PET-OMat-S (machine-learned potential) gives Mg4CdHgO6 (space group P2/m) a frequency of the lowest Γ-point optical mode (negative values denote imaginary frequencies) of 56.70 cm-1.
MACE-MPA-0 (machine-learned potential) predicts that calcium titanium lead oxide (Ca2TiPbO6) (space group P4/mmm) has a frequency of the lowest Γ-point optical mode (negative values denote imaginary frequencies) of -206.6 cm-1.
DFT (PBE) predicts that CdZnSSe (space group Pmm2) (biaxially strained by -1% in the (010) plane) has a frequency of the lowest Γ-point optical mode (negative values denote imaginary frequencies) of 59.23 cm-1.
SevenNet-l3i5 (machine-learned potential) predicts that bismuth vanadium oxide (BiVO4) (space group Cmmm) (fixed BiNbO4 cell) has a frequency of the lowest Γ-point optical mode (negative values denote imaginary frequencies) of -268.3 cm-1.
DFT (PBEsol) predicts that TiW (space group Cmmm) (+1.5% uniaxial strain along [010]) has a frequency of the lowest Γ-point optical mode (negative values denote imaginary frequencies) of 152.6 cm-1.
DFT (PBE) gives Ge2ZrTiO6 (space group I4mm) a frequency of the lowest Γ-point optical mode (negative values denote imaginary frequencies) of -175.0 cm-1, a relative permittivity εr (electronic contribution, averaged over directions) of 5.593, a zero-frequency electronic refractive index (directional average) of 2.365 and a signed birefringence (nε − nω) of -0.046.
SevenNet-0 (machine-learned potential) gives Sb2Si2O7 (space group Fd-3m) a frequency of the lowest Γ-point optical mode (negative values denote imaginary frequencies) of -257.9 cm-1.
DFT (PBEsol) gives rutile TiO2 (space group P4_2/mnm) (remark: doubtful) a frequency of the lowest Γ-point optical mode (negative values denote imaginary frequencies) of 83.96 cm-1.
SevenNet-0 (machine-learned potential) gives potassium titanium tungsten oxide (K2TiWO6) (space group P4/mmm) a frequency of the lowest Γ-point optical mode (negative values denote imaginary frequencies) of -320.7 cm-1.
SevenNet-l3i5 (machine-learned potential) gives calcium indium oxide (Ca2In2O5) (space group Ima2) a frequency of the lowest Γ-point optical mode (negative values denote imaginary frequencies) of 28.85 cm-1.
PET-OMat-S (machine-learned potential) gives the Nb-Mo compound NbMo (space group R-3m) a frequency of the lowest Γ-point optical mode (negative values denote imaginary frequencies) of 169.0 cm-1.
PET-OMat-S (machine-learned potential) gives indium gallium aluminum arsenide (InGaAlAs3) (space group Pmm2) a frequency of the lowest Γ-point optical mode (negative values denote imaginary frequencies) of 41.40 cm-1.
PET-OMat-S (machine-learned potential) predicts that cubic ReO3 (space group Pm-3m) has a frequency of the lowest Γ-point optical mode (negative values denote imaginary frequencies) of 351.5 cm-1.
MACE-MPA-0 (machine-learned potential) gives Ta4CBr (space group P4mm) a frequency of the lowest Γ-point optical mode (negative values denote imaginary frequencies) of 38.81 cm-1.
DFT (PBEsol) gives lithium thallium indium carbide (LiTlIn2C2) (space group P-6m2) a frequency of the lowest Γ-point optical mode (negative values denote imaginary frequencies) of 28.15 cm-1.
DFT (PBE) gives ordered InSb0.5As0.5 (space group P3m1) a frequency of the lowest Γ-point optical mode (negative values denote imaginary frequencies) of 33.28 cm-1.